Simulation summary

1. CHC(ads) → C2(ads) + H(ads) on Ru(0001) at a F precoverage of 11.8 nm⁻², 1.02 nm² cell: harmonic transition-state theory on r²SCAN+rVV10//rev-vdW-DF2 (remark: the same calculation in rev-vdW-DF2 missed its lab check on clean surfaces' barriers; the layer rearranges into a higher form than its reference, and a lower one may exist) base-10 logarithm of the per-site reverse rate constant in s⁻¹ at 300 °C and unit coverages 9.0
2. the reaction SiH3CH3* → CH3* + SiH3* on Co/Si-terminated CoSi(100) precovered with 1.9 (Cp) per nm², 1.56 nm² cell: harmonic transition-state theory on r²SCAN+rVV10//rev-vdW-DF2 (remark: the same calculation in rev-vdW-DF2 missed its lab check on clean surfaces' barriers; the slab's lower magnetic state isn't used) base-10 logarithm of the per-site reverse rate constant in s⁻¹ at 300 °C and unit coverages 1.5, log10 of the probability of reaction per impinging gas molecule at 300 °C, provided the layer does not block it -1.5